DFT results

Q: What does r2SCAN give for orthorhombic BaO5RhSr2 (Immm, no. 71)?
A: The electron density of states mass is 5.6 m_e, the effective density of conduction states at 300 K is 3.3e+20 per cm³, the distance to the next conduction band of its spin is 0.07 eV, the hole mass is 4.9 m_e, the hole density of states mass is 9.0 m_e and the effective density of valence states at 300 K is 6.8e+20 per cm³.